DFT results

Within HSE06, Zn4S3Se in Cm is found to have a median optical transition energy of 7.263 eV.

The (010) surface plane of Ni5Mg in #65 (d_slab = 10.7 Å) was studied in PBEsol, where its surface formation energy equals 2.72 J m⁻².

A F-on-O substitution in PtKO6I in #149 (1-in-18 replacement) was studied in PBEsol, where its calculated electronic gap between occupied and empty levels equals 0.302 eV.

GaInMn2La6S14 in #143 was studied in B1WC (remark: not the ground state), where its total magnetic moment per atom equals 0.42 μB per atom.

A neutral vanadium-on-Ga antisite in Heusler GaRu2V (32-atom supercell, elemental reference states) was studied in r2SCAN+SOC, where its ΔEf equals 0.79 eV.

Within PBEsol, the (110) surface plane of GaCoIrSc in #216 (d_slab = 12.9 Å) is found to have a mean distance to the closest neighbouring atom of 2.561 Å, a film thickness (nucleus to nucleus) of 11.07 Å and a shortest interatomic distance of 2.427 Å.

Within PBEsol, Ti6SnSb2 in P-62m is found to have an enthalpy of formation of -0.43 eV/atom.

A B-on-Ga substitution (site 1 of 2) in Al3GaAs4 in #8 (1-in-4 replacement) was studied in PBEsol, where its energy of substitution equals 1.66 eV.

Within PBEsol, TiTaB3 in Cmcm is found to have an elastic Debye temperature θD of 799.4 K.

Within HSE06, a neutral missing O atom (2-fold site) in TaBi2NaO6 in #146 (periodic cell with 40 atoms) is found to have a calculated maximum bandgap in the neighbourhood of the Fermi energy of 2.023 eV and a calculated electronic gap between occupied and empty levels of 2.023 eV.

Ca2PbSrBa4Se6S2 in #1 was studied in r²SCAN (remark: doubtful), where its mh* (harmonic average over directions) equals 0.750 mₑ.

Within PBEsol, a neutral Sn-on-Bi antisite in BiSnIn in #156 (periodic cell with 27 atoms) is found to have a mean radial shift ⟨Δr⟩ of the defect's first neighbours (negative if inward) of -0.021 Å and a largest displacement of a host atom of 0.036 Å.

The (100) surface of BaSrCdAs2 in Cmc21 (4.5 Å film) was studied in PET-OMat-S (machine-learned potential), where its surface formation energy equals 0.57 J m⁻².

Within r2SCAN+SOC, a neutral missing Si atom in Ga3Sc4Si in #25 (periodic cell with 32 atoms) is found to have a DOS near EF (about ±0.4 eV) of 0.743 states/eV per atom.

Within PBEsol, CuCsSe in #63 is found to have a compression modulus of 16 GPa.

The (010) surface plane of TiRb2F5 in #71 (d_slab = 6.3 Å) was studied in HSE06, where its maximum site-projected spin moment equals 0.764 μ_B.

Within PBEsol, Ga2Co2Ir2FeMn in #115 is found to have an a-axis lattice constant of 4.142 Å and a c-axis lattice parameter of 5.841 Å.

Within r²SCAN, a Pd-on-Ge substitution in tetragonal GeO2 (1-in-16 replacement) is found to have an a-axis lattice constant of 4.418 Å, a c-axis lattice parameter of 2.886 Å, a ⟨dNN⟩ (dopant site, 6-fold coordination) of 1.963 Å and a per-atom volume change ΔV/V0 of 0.896 %.

Within r2SCAN+rVV10, a Pb-on-Fe substitution in Fe2LiKCs4F12 in #166 (1-in-4 replacement) (remark: doubtful: it includes the strain energy of another functional's geometry) is found to have an energy of substitution of 2.72 eV.

GaZnTa4C2 in #187 was studied in r2SCAN+rVV10, where its DOS near EF (about ±0.4 eV) equals 0.348 states/eV per atom.

A Ga-on-C substitution (site 3 of 4) in AgC4NH3I in #2 (1-in-16 replacement) was studied in r2SCAN+D3(BJ), where its total spin moment ms of the cell equals 1 μ_B and its maximum site-projected spin moment equals 0.223 μ_B.

A neutral missing S atom (site 1 of 2) in TeS in #19 (sulfur-rich, 32 atoms/cell) was studied in r2SCAN+rVV10 (remark: doubtful: it includes the strain energy of another functional's geometry), where its ΔEf equals 0.41 eV.

Within r²SCAN, Au8Sn in I4/mmm is found to have a calculated density of 17.25 g/cc, a mean distance to the closest neighbouring atom of 2.919 Å and a mean Au–neighbor distance (12 nearest neighbors) of 2.947 Å.

The (110) surface of Zr3Se in I-4 (7.8 Å film) was studied in HSE06, where its calculated band gap equals 0.00 eV.